Simulation summary

With r2SCAN, we obtain for an Ru atom inserted into amorphous W2N (optimized from starting points in the largest free-volume pockets, avg. over sites) (remark: this method missed its lab check; a learned potential made the glass; a lower path may be missing; single hops understate the barrier to diffusion) an E_m of the easiest single hop of 1.82 eV and a transition-state solution energy for the easiest hop, relative to bulk ruthenium of 2.05 eV. Calculations on an Ta atom inserted into amorphous Ta4N5 (optimized from starting points in the largest free-volume pockets, avg. over sites) with RPBE on r2SCAN geometries (remark: the same calculation in r2SCAN missed its lab check; a learned potential made the glass; the glass settled further at some sites; single hops understate the barrier to diffusion) yield an E_m of the easiest single hop of 1.29 eV and a transition-state solution energy for the easiest hop, relative to bulk tantalum of 1.64 eV. With r2SCAN, we obtain for an Si atom inserted into amorphous WSi2 (optimized from starting points in the largest free-volume pockets, avg. over sites) (remark: this method missed its lab check; a learned potential made the glass; single hops understate the barrier to diffusion) an E_m of the easiest single hop of 0.79 eV and a transition-state solution energy for the easiest hop, relative to bulk silicon of 1.32 eV. Calculations on an extra Ru atom in amorphous Ta2N (relaxed from the largest voids, mean over sites) with PBEsol on r2SCAN geometries (remark: the same calculation in r2SCAN missed its lab check; a learned potential made the glass; other atoms move most in some hops; the glass settled further at some sites; single hops understate the barrier to diffusion) yield an E_m of the easiest single hop of 1.61 eV and a transition-state solution energy for the easiest hop, relative to bulk ruthenium of 1.66 eV. Calculations on an Ru atom inserted into amorphous NbN (optimized from starting points in the largest free-volume pockets, avg. over sites) with PBEsol on r2SCAN geometries (remark: the same calculation in r2SCAN missed its lab check; a learned potential made the glass; the glass settled further at some sites; single hops understate the barrier to diffusion) yield an E_m of the easiest single hop of 1.95 eV and a transition-state solution energy for the easiest hop, relative to bulk ruthenium of 2.26 eV. Calculations on an Ir atom inserted into amorphous Ti38B25N37 (optimized from starting points in the largest free-volume pockets, avg. over sites) with PBEsol on r2SCAN geometries (remark: the same calculation in r2SCAN missed its lab check; a learned potential made the glass; other atoms move most in some hops; the glass settled further at some sites; single hops understate the barrier to diffusion) yield an E_m of the easiest single hop of 1.87 eV and a transition-state solution energy for the easiest hop, relative to bulk iridium of 1.64 eV. Calculations on an Mg atom inserted into amorphous Ta4N5 (optimized from starting points in the largest free-volume pockets, avg. over sites) with RPBE on r2SCAN geometries (remark: the same calculation in r2SCAN missed its lab check; a learned potential made the glass; the glass settled further at some sites; other atoms move most in some hops; single hops understate the barrier to diffusion) yield an E_m of the easiest single hop of 1.09 eV and a transition-state solution energy for the easiest hop, relative to bulk magnesium of 1.10 eV. With RPBE on r2SCAN geometries, we obtain for an Cu atom inserted into amorphous W64B20N16 (optimized from starting points in the largest free-volume pockets, avg. over sites) (remark: the same calculation in r2SCAN missed its lab check; a learned potential made the glass; single hops understate the barrier to diffusion) an E_m of the easiest single hop of 1.55 eV and a transition-state solution energy for the easiest hop, relative to bulk copper of 2.56 eV. With r2SCAN, we obtain for an extra In atom in amorphous Ti42C17N41 (relaxed from the largest voids, mean over sites) (remark: this method missed its lab check; a learned potential made the glass; other atoms move most in some hops; single hops understate the barrier to diffusion) an E_m of the easiest single hop of 1.04 eV and a transition-state solution energy for the easiest hop, relative to bulk indium of 2.36 eV. With PBEsol on r2SCAN geometries, we obtain for an In atom inserted into amorphous Ta50Si20N30 (optimized from starting points in the largest free-volume pockets, avg. over sites) (remark: the same calculation in r2SCAN missed its lab check; a learned potential made the glass; the glass settled further at some sites; single hops understate the barrier to diffusion) an E_m of the easiest single hop of 2.16 eV and a transition-state solution energy for the easiest hop, relative to bulk indium of 3.74 eV. With PBEsol on r2SCAN geometries, we obtain for an Cu atom inserted into amorphous WN (optimized from starting points in the largest free-volume pockets, avg. over sites) (remark: the same calculation in r2SCAN missed its lab check; a learned potential made the glass; other atoms move most in some hops; single hops understate the barrier to diffusion) an E_m of the easiest single hop of 0.98 eV and a transition-state solution energy for the easiest hop, relative to bulk copper of 1.63 eV. Calculations on an Ti atom inserted into amorphous TiSi (optimized from starting points in the largest free-volume pockets, avg. over sites) with PBEsol on r2SCAN geometries (remark: the same calculation in r2SCAN missed its lab check; a learned potential made the glass; single hops understate the barrier to diffusion) yield an E_m of the easiest single hop of 1.33 eV and a transition-state solution energy for the easiest hop, relative to bulk titanium of 1.13 eV. Calculations on an Ag atom inserted into amorphous MoN (optimized from starting points in the largest free-volume pockets, avg. over sites) with r2SCAN (remark: this method missed its lab check; a learned potential made the glass; other atoms move most in some hops; single hops understate the barrier to diffusion) yield an E_m of the easiest single hop of 1.04 eV and a transition-state solution energy for the easiest hop, relative to bulk silver of 3.23 eV. With PBEsol on r2SCAN geometries, we obtain for an Ni atom inserted into amorphous Ni60Nb40 (optimized from starting points in the largest free-volume pockets, avg. over sites) (remark: the same calculation in r2SCAN missed its lab check; a learned potential made the glass; other atoms move most in some hops; single hops understate the barrier to diffusion) an E_m of the easiest single hop of 1.33 eV. With PBEsol on r2SCAN geometries, we obtain for an Ru atom inserted into amorphous MoN (optimized from starting points in the largest free-volume pockets, avg. over sites) (remark: the same calculation in r2SCAN missed its lab check; a learned potential made the glass; a lower path may be missing; single hops understate the barrier to diffusion) an E_m of the easiest single hop of 1.54 eV and a transition-state solution energy for the easiest hop, relative to bulk ruthenium of 2.23 eV. With PBEsol on r2SCAN geometries, we obtain for an Sn atom inserted into amorphous Ta50C25N25 (optimized from starting points in the largest free-volume pockets, avg. over sites) (remark: the same calculation in r2SCAN missed its lab check; a learned potential made the glass; other atoms move most in some hops; a lower path may be missing; the glass settled further at some sites; single hops understate the barrier to diffusion) an E_m of the easiest single hop of 2.00 eV and a transition-state solution energy for the easiest hop, relative to bulk tin of 3.72 eV. Calculations on an extra Ta atom in amorphous TaN (relaxed from the largest voids, mean over sites) with r2SCAN (remark: this method missed its lab check; a learned potential made the glass; other atoms move most in some hops; single hops understate the barrier to diffusion) yield an E_m of the easiest single hop of 1.91 eV and a transition-state solution energy for the easiest hop, relative to bulk tantalum of 2.27 eV. Calculations on an Ta atom inserted into amorphous Ti47N33O20 (optimized from starting points in the largest free-volume pockets, avg. over sites) with PBEsol on r2SCAN geometries (remark: the same calculation in r2SCAN missed its lab check; a learned potential made the glass; single hops understate the barrier to diffusion) yield an E_m of the easiest single hop of 1.39 eV and a transition-state solution energy for the easiest hop, relative to bulk tantalum of 1.62 eV. Calculations on an Mo atom inserted into amorphous W2C (optimized from starting points in the largest free-volume pockets, avg. over sites) with RPBE on r2SCAN geometries (remark: the same calculation in r2SCAN missed its lab check; a learned potential made the glass; single hops understate the barrier to diffusion) yield an E_m of the easiest single hop of 2.44 eV and a transition-state solution energy for the easiest hop, relative to bulk molybdenum of 3.22 eV. With r2SCAN, we obtain for an P atom inserted into amorphous Ti42C17N41 (optimized from starting points in the largest free-volume pockets, avg. over sites) (remark: this method missed its lab check; a learned potential made the glass; some hops end in hardly any well; single hops understate the barrier to diffusion) an E_m of the easiest single hop of 1.41 eV and a transition-state solution energy for the easiest hop, relative to bulk phosphorus of 1.83 eV. With PBEsol on r2SCAN geometries, we obtain for an Ti atom inserted into amorphous Ru80P20 (optimized from starting points in the largest free-volume pockets, avg. over sites) (remark: the same calculation in r2SCAN missed its lab check; a learned potential made the glass; other atoms move most in some hops; single hops understate the barrier to diffusion) an E_m of the easiest single hop of 1.87 eV. Calculations on an Rh atom inserted into amorphous ZrB2 (optimized from starting points in the largest free-volume pockets, avg. over sites) with RPBE on r2SCAN geometries (remark: the same calculation in r2SCAN missed its lab check; a learned potential made the glass; other atoms move most in some hops; single hops understate the barrier to diffusion) yield an E_m of the easiest single hop of 2.06 eV and a transition-state solution energy for the easiest hop, relative to bulk rhodium of 1.35 eV. Calculations on an extra W atom in amorphous Zr41Si11N48 (relaxed from the largest voids, mean over sites) with RPBE on r2SCAN geometries (remark: the same calculation in r2SCAN missed its lab check; a learned potential made the glass; single hops understate the barrier to diffusion) yield an E_m of the easiest single hop of 1.39 eV and a transition-state solution energy for the easiest hop, relative to bulk tungsten of 3.06 eV. Calculations on an extra Si atom in amorphous Ru70Ta30 (relaxed from the largest voids, mean over sites) with r2SCAN (remark: this method missed its lab check; a learned potential made the glass; other atoms move most in some hops; single hops understate the barrier to diffusion) yield an E_m of the easiest single hop of 1.12 eV. With r2SCAN, we obtain for an Zr atom inserted into amorphous Ta2N (optimized from starting points in the largest free-volume pockets, avg. over sites) (remark: this method missed its lab check; a learned potential made the glass; other atoms move most in some hops; the glass settled further at some sites; single hops understate the barrier to diffusion) an E_m of the easiest single hop of 2.49 eV and a transition-state solution energy for the easiest hop, relative to bulk zirconium of 1.83 eV. With RPBE on r2SCAN geometries, we obtain for an Si atom inserted into amorphous Ti37Al27C36 (optimized from starting points in the largest free-volume pockets, avg. over sites) (remark: the same calculation in r2SCAN missed its lab check; a learned potential made the glass; single hops understate the barrier to diffusion) an E_m of the easiest single hop of 1.18 eV and a transition-state solution energy for the easiest hop, relative to bulk silicon of 1.34 eV. Calculations on an Rh atom inserted into amorphous Mo2C (optimized from starting points in the largest free-volume pockets, avg. over sites) with PBEsol on r2SCAN geometries (remark: the same calculation in r2SCAN missed its lab check; a learned potential made the glass; some hops end in hardly any well; single hops understate the barrier to diffusion) yield an E_m of the easiest single hop of 2.25 eV and a transition-state solution energy for the easiest hop, relative to bulk rhodium of 2.93 eV. Calculations on an Pt atom inserted into amorphous Ti37Al27C36 (optimized from starting points in the largest free-volume pockets, avg. over sites) with RPBE on r2SCAN geometries (remark: the same calculation in r2SCAN missed its lab check; a learned potential made the glass; single hops understate the barrier to diffusion) yield an E_m of the easiest single hop of 0.66 eV and a transition-state solution energy for the easiest hop, relative to bulk platinum of -0.73 eV. With PBEsol on r2SCAN geometries, we obtain for an extra Ir atom in amorphous Ni60Nb40 (relaxed from the largest voids, mean over sites) (remark: the same calculation in r2SCAN missed its lab check; a learned potential made the glass; single hops understate the barrier to diffusion) an E_m of the easiest single hop of 1.56 eV. Calculations on an Al atom inserted into amorphous Ni50Ta50 (optimized from starting points in the largest free-volume pockets, avg. over sites) with RPBE on r2SCAN geometries (remark: the same calculation in r2SCAN missed its lab check; a learned potential made the glass; single hops understate the barrier to diffusion) yield an E_m of the easiest single hop of 1.06 eV. Calculations on an Cu atom inserted into amorphous Ru46W28N26 (optimized from starting points in the largest free-volume pockets, avg. over sites) with PBEsol on r2SCAN geometries (remark: the same calculation in r2SCAN missed its lab check; a learned potential made the glass; the glass settled further at some sites; single hops understate the barrier to diffusion) yield an E_m of the easiest single hop of 1.25 eV and a transition-state solution energy for the easiest hop, relative to bulk copper of 1.51 eV. Calculations on an Rh atom inserted into amorphous Ni55W45 (optimized from starting points in the largest free-volume pockets, avg. over sites) with PBEsol on r2SCAN geometries (remark: the same calculation in r2SCAN missed its lab check; a learned potential made the glass; other atoms move most in some hops; some hops don't start from their lowest state; single hops understate the barrier to diffusion) yield an E_m of the easiest single hop of 2.15 eV.